| Crystal | Symmetry | Case | Functional | Remark | Result |
|---|---|---|---|---|---|
| Li2Ag2VO4 | Amm2 | - | PBE+U | - | net magnetic moment 0.00 μB per atom |
| NaLiNi2O4 | C2/m | +1% biaxial strain in the (001) plane | DFT (PBE) | - | lattice constant a 10.16 Å; lattice constant b 2.863 Å; lattice constant c 5.329 Å; density 4.565 g/cm³; mean distance to the nearest neighbour 2.001 Å; shortest distance from Li to its first shell of neighbours 2.210 Å |
| Al2S2Te | I4_1md | at the lattice parameters of Ga2S2Te | DFT-LDA | doubtful | mean electron effective mass 0.80 electron masses |
| rutile nickelous fluoride | - | biaxially strained by +3% in the (001) plane | DFT (PBEsol) | doubtful | energy relative to the unstrained cell 6.342 meV/atom; mean in-plane stress, positive in tension 3.332 GPa |
| Ga2AlN3 | P6_3mc | - | r2SCAN meta-GGA | - | hole mass (harmonic mean over directions) 0.618 m_e |
| B2NP | P-6m2 | - | DFT-LDA | - | lowest optical phonon at the zone centre (negative if imaginary) -299.6 cm⁻¹ |
| CaMg4Sc | R3m | - | SevenNet-l3i5 (machine-learned potential) | - | formation energy -0.01 eV per atom |
| cadmium gallium oxide (CdGa2O4) | R3m | - | MACE-MPA-0 (machine-learned potential) | - | volume 12.5 Å³ per atom |